First-principles data

Te4As3PSe2 (Cm) by r²SCAN+D3(BJ) (remark: doubtful: the cell and its end members may not have kept one structure) → energy of mixing from Te2As2Se and Te2P2Se in the R-3m structure 3.751 meV/atom